formula & symmetry & functional & remark & result \\
\hline
FePd5Cu4 & P4/mmm & DFT (r2SCAN) & - & avg. Bader vol. (Fe) 10.4 Å³; avg. Bader vol. (Pd) 15.9 Å³; avg. Bader vol. (Cu) 11.0 Å³ \\
LaAgSbH & P4/nmm & DFT (r2SCAN) & - & D(E$_{F}$) with spin-orbit interaction 0.015 per eV per atom \\
CeAc2PaN4 & P2/m & hybrid DFT (HSE06) & - & max abs(m) in Ce atomic spheres 0.86 Bohr magnetons \\
NaRhSeS & R3m & hybrid DFT (HSE06) & - & calculated bandgap energy 1.76 eV \\
Y$_{3}$Cu$_{3}$Al$_{8}$ & Immm & DFT (r2SCAN) & - & free-carrier plasma frequency 3.34 eV; rms electron group velocity at E$_{F}$ 4.56 ×10⁵ m/s; ρ$_{0λ}$ product 21.7 ×10⁻¹⁶ Ω m²; minimum plasma energy ħω_p 2.62 eV; largest principal plasma frequency 3.84 eV; product of bulk resistivity and mean free path (ρ$_{0λ}$) along the optimal axis 16.3 ×10⁻¹⁶ Ω m² \\
Ca2Pd3AlSi4 & P-4m2 & DFT (r2SCAN) & - & width of the hyperbolic frequency range 0.00 eV; mean imaginary dielectric constant ε₂ due to interband transitions at wavelengths of 800 to 2500 nm 33 \\
MgCu4In & F-43m & DFT (r2SCAN) & - & number of 3d electrons per copper atom in filled states 9.8; mean energy of the filled copper 3d states measured from the Fermi level -3.01 eV; number of 5s electrons per indium atom in filled states 1.4; mean energy of the filled indium 5s states measured from the Fermi level -5.93 eV; number of 5p electrons per indium atom in filled states 3.1; mean energy of the filled indium 5p states measured from the Fermi level -3.26 eV \\
K2Li14Pb3O14 & Immm & DFT (r2SCAN) & - & number of 2p electrons per oxygen atom in filled states 5.2; DOS-weighted average of E − E$_{VBM}$ over occupied O 2p states -1.25 eV \\
Zr6RhPt & I4/mmm & DFT (r2SCAN) & metallic, and in good metals electrons carry most of the heat & Pugh's ductility index (B/G) 2.38; longitudinal sound velocity v$_{L}$ 4.73 km/s; shear wave velocity 2.45 km/s; v$_{m}$ 2.75 km/s; Debye characteristic temperature 299 K; amorphous limit of the lattice thermal conductivity 0.72 W/m·K \\
KAgSe & P6$_{3}$/mmc & r2SCAN+rVV10 & - & EFG tensor eigenvalue V$_{zz}$ for Se -15.6 ×10²¹ V/m²; electric field gradient asymmetry η at the selenium nucleus 0.00 \\
Rb$_{2}$CaP$_{4}$O$_{12}$ & I$\bar{4}$ & r2SCAN + SOC & - & E$_{g}$ (r2SCAN+SOC) 6.53 eV \\
Tl$_{2}$Ba$_{4}$Cu$_{2}$HgO$_{10}$ & I4/mmm & hybrid DFT (HSE06) & - & calculated bandgap energy 0.89 eV \\